Computed values

Calculations on BiTeF in P63mc with PET-MAD-S 1.6+D3(BJ) (machine-learned potential) yield a cell volume per atom of 27 Å^3/atom.